Computed values

MACE-MPA-0 (machine-learned potential) predicts that monoclinic SnMnN2 (C2/m, monoclinic) ((010) in-plane biaxial strain of +2.4%) has a ΔE vs. the undeformed cell of 7.410 meV per atom and a direction-averaged in-plane stress σip (positive for tension) of 4.146 GPa.
vdW-DF-cx gives trigonal In4Te2SeS (P3m1, trigonal) ((0001) in-plane biaxial strain of -1.5%) a ΔE vs. the undeformed cell of 2.984 meV per atom and a direction-averaged in-plane stress σip (positive for tension) of -1.030 GPa.